Task: estimate the PET-OMAD-S+D3(BJ) (machine-learned potential) result for CuAu-I-type Ga2AsSb (in the Al2AsSb lattice).
Answer: elastic tensor component C44 44.82 GPa, ν_VRH 0.245, polycrystalline longitudinal elastic wave velocity v_l 4.229 km s⁻¹, transverse acoustic velocity v_T in polycrystalline form 2.459 km s⁻¹ and elastic-constant Debye temperature T_D 277.4 K

Q: What does PET-OMat-S (machine-learned potential) give for In6As5Sb [P3m1, No. 156]?
A: The elastic tensor component C44 is 21.06 GPa, the ν_VRH is 0.282, the theoretical Vickers hardness (H_v, empirical model) is 3.535 GPa, the polycrystalline longitudinal elastic wave velocity v_l is 3.807 km s⁻¹, the transverse acoustic velocity v_T in polycrystalline form is 2.096 km s⁻¹ and the elastic-constant Debye temperature T_D is 221.9 K.

Q: What does PET-OMat-S (machine-learned potential) give for Ga4P2AsSb [R3m, No. 160]?
A: The elastic tensor component C44 is 32.49 GPa, the ν_VRH is 0.244, the theoretical Vickers hardness (H_v, empirical model) is 5.476 GPa, the polycrystalline longitudinal elastic wave velocity v_l is 4.774 km s⁻¹, the transverse acoustic velocity v_T in polycrystalline form is 2.779 km s⁻¹ and the elastic-constant Debye temperature T_D is 319.3 K.

Task: estimate the PET-OMat-S (machine-learned potential) result for Mo2ZrCN2 [I4/mmm, No. 139].
Answer: elastic tensor component C44 70.74 GPa, ν_VRH 0.328, polycrystalline longitudinal elastic wave velocity v_l 6.992 km s⁻¹, transverse acoustic velocity v_T in polycrystalline form 3.541 km s⁻¹ and elastic-constant Debye temperature T_D 531.4 K

Task: estimate the PBE+D3(BJ) result for SnSSe [P3m1, No. 156] (in the GeSSe lattice).
Answer: elastic tensor component C44 16.53 GPa

Task: estimate the PET-MAD-S 1.6 (machine-learned potential) result for TiVSi2 [R-3m].
Answer: elastic tensor component C44 112.4 GPa, ν_VRH 0.295, polycrystalline longitudinal elastic wave velocity v_l 6.998 km s⁻¹, transverse acoustic velocity v_T in polycrystalline form 3.774 km s⁻¹ and elastic-constant Debye temperature T_D 506.1 K

Task: estimate the PET-OMAD-S (machine-learned potential) result for Pd2BiAs [P-6m2].
Answer: elastic tensor component C44 20.23 GPa, ν_VRH 0.452, polycrystalline longitudinal elastic wave velocity v_l 3.551 km s⁻¹, transverse acoustic velocity v_T in polycrystalline form 1.052 km s⁻¹ and elastic-constant Debye temperature T_D 132.4 K

Task: estimate the SevenNet-l3i5 (machine-learned potential) result for LaPrCF [R3m].
Answer: elastic tensor component C44 10.47 GPa

Q: What does rigid-ion Morse (force field) give for Mg2Co3O5 [I-4m2, No. 119]?
A: The elastic tensor component C44 is 59.87 GPa, the ν_VRH is 0.378, the polycrystalline longitudinal elastic wave velocity v_l is 6.204 km s⁻¹, the transverse acoustic velocity v_T in polycrystalline form is 2.744 km s⁻¹ and the elastic-constant Debye temperature T_D is 402.2 K.

Q: What does PET-OMat-S (machine-learned potential) give for Ru3Pt2Ni3 [P4mm, No. 99]?
A: The elastic tensor component C44 is 151.2 GPa.

Task: estimate the PET-OMat-S+D3(BJ) (machine-learned potential) result for Ga2SeS [P-6m2, No. 187].
Answer: elastic tensor component C44 8.97 GPa

Q: What does DFT (r2SCAN) give for Ga5AlAs5Sb [P3m1, No. 156]?
A: The elastic tensor component C44 is 35.04 GPa.

Task: estimate the PET-OMat-S (machine-learned potential) result for TiAgAl2 [R3m, No. 160].
Answer: elastic tensor component C44 33.86 GPa, ν_VRH 0.326, polycrystalline longitudinal elastic wave velocity v_l 5.215 km s⁻¹, transverse acoustic velocity v_T in polycrystalline form 2.651 km s⁻¹ and elastic-constant Debye temperature T_D 345.1 K

Q: What does SevenNet-l3i5 (machine-learned potential) give for ScBiMn2O6 [R3, No. 146]?
A: The elastic tensor component C44 is 45.30 GPa.

Task: estimate the PET-OMAD-S (machine-learned potential) result for Sc4AlN5 [R-3m, No. 166].
Answer: elastic tensor component C44 144.8 GPa, ν_VRH 0.203, polycrystalline longitudinal elastic wave velocity v_l 9.757 km s⁻¹, transverse acoustic velocity v_T in polycrystalline form 5.957 km s⁻¹ and elastic-constant Debye temperature T_D 892.7 K

Task: estimate the PET-OMat-S (machine-learned potential) result for Fe4PtNi3 [P4/mmm, No. 123].
Answer: elastic tensor component C44 119.9 GPa, ν_VRH 0.279, polycrystalline longitudinal elastic wave velocity v_l 5.247 km s⁻¹, transverse acoustic velocity v_T in polycrystalline form 2.903 km s⁻¹ and elastic-constant Debye temperature T_D 421.6 K

Q: What does PET-MAD-S 1.6 (machine-learned potential) give for InY3Al2N6 [P3m1, No. 156]?
A: The elastic tensor component C44 is 42.91 GPa, the ν_VRH is 0.346, the polycrystalline longitudinal elastic wave velocity v_l is 6.447 km s⁻¹, the transverse acoustic velocity v_T in polycrystalline form is 3.127 km s⁻¹ and the elastic-constant Debye temperature T_D is 423.6 K.

Task: estimate the PET-OMat-S (machine-learned potential) result for In2PSb [P3m1, No. 156] (P3m1 ordering, 38% unlike pairs).
Answer: elastic tensor component C44 16.22 GPa, max. Γ phonon freq. (computed cell) 291.1 cm-1, energy relative to the P3m1 ordering with 25% unlike pairs 0.422 meV/atom, ν_VRH 0.303, theoretical Vickers hardness (H_v, empirical model) 2.991 GPa and polycrystalline longitudinal elastic wave velocity v_l 3.720 km s⁻¹

Q: What does SevenNet-0 (machine-learned potential) give for HfNbSi2O8 [I-4]?
A: The elastic tensor component C44 is 78.10 GPa.

Q: What does MACE-MPA-0 (machine-learned potential) give for CoPdNiSi6 [P3m1, No. 156]?
A: The elastic tensor component C44 is 44.50 GPa, the ν_VRH is 0.381, the polycrystalline longitudinal elastic wave velocity v_l is 6.651 km s⁻¹, the transverse acoustic velocity v_T in polycrystalline form is 2.914 km s⁻¹ and the elastic-constant Debye temperature T_D is 404.6 K.

Task: estimate the DFT (PBE) result for InGaP2 [P-4m2, No. 115] (in the InGaAs2 lattice) (remark: doubtful).
Answer: elastic tensor component C44 38.50 GPa, ν_VRH 0.150, polycrystalline longitudinal elastic wave velocity v_l 4.490 km s⁻¹, transverse acoustic velocity v_T in polycrystalline form 2.881 km s⁻¹ and elastic-constant Debye temperature T_D 314.4 K

Task: estimate the MACE-MPA-0+D3(BJ) (machine-learned potential) result for ScSb3STe5 [R3m].
Answer: elastic tensor component C44 24.27 GPa

Q: What does PET-OMat-S (machine-learned potential) give for InGa2As2Bi [P3m1, No. 156]?
A: The elastic tensor component C44 is 18.71 GPa.

Q: What does PET-MAD-S 1.6 (machine-learned potential) give for Ca4InBi [P4mm, No. 99]?
A: The elastic tensor component C44 is 21.40 GPa, the ν_VRH is 0.256, the polycrystalline longitudinal elastic wave velocity v_l is 3.585 km s⁻¹, the transverse acoustic velocity v_T in polycrystalline form is 2.052 km s⁻¹ and the elastic-constant Debye temperature T_D is 210.2 K.

Q: What does PET-MAD-S 1.6 (machine-learned potential) give for Rb2SnPbI6 [P4/mmm]?
A: The elastic tensor component C44 is 3.55 GPa.

Task: estimate the PET-OMAD-S (machine-learned potential) result for ScInN2 [R-3m, No. 166].
Answer: elastic tensor component C44 82.28 GPa

Task: estimate the PET-OMat-S (machine-learned potential) result for SnZnSe2 [R-3m, No. 166].
Answer: elastic tensor component C44 19.22 GPa, ν_VRH 0.368, polycrystalline longitudinal elastic wave velocity v_l 3.569 km s⁻¹, transverse acoustic velocity v_T in polycrystalline form 1.629 km s⁻¹ and elastic-constant Debye temperature T_D 191.0 K

Task: estimate the MACE-MPA-0 (machine-learned potential) result for Cs2Sr2Cl3Br3 [P-4m2, No. 115].
Answer: elastic tensor component C44 5.09 GPa, ν_VRH 0.297, polycrystalline longitudinal elastic wave velocity v_l 3.118 km s⁻¹, transverse acoustic velocity v_T in polycrystalline form 1.674 km s⁻¹ and elastic-constant Debye temperature T_D 162.1 K

Q: What does PET-OMAD-S (machine-learned potential) give for Hg4CdSeTe4 [R3m, No. 160]?
A: The elastic tensor component C44 is 10.14 GPa.

Task: estimate the PET-OMat-S (machine-learned potential) result for NaBiPI [R3m, No. 160].
Answer: elastic tensor component C44 15.19 GPa, ν_VRH 0.270, polycrystalline longitudinal elastic wave velocity v_l 3.057 km s⁻¹, transverse acoustic velocity v_T in polycrystalline form 1.716 km s⁻¹ and elastic-constant Debye temperature T_D 182.8 K

Task: estimate the PET-OMat-S (machine-learned potential) result for MoNbCo6 [P-6m2].
Answer: elastic tensor component C44 102.3 GPa

Q: What does SevenNet-l3i5 (machine-learned potential) give for LaLuO2S [P3m1]?
A: The elastic tensor component C44 is 13.22 GPa, the ν_VRH is 0.315, the polycrystalline longitudinal elastic wave velocity v_l is 3.455 km s⁻¹, the transverse acoustic velocity v_T in polycrystalline form is 1.797 km s⁻¹ and the elastic-constant Debye temperature T_D is 215.1 K.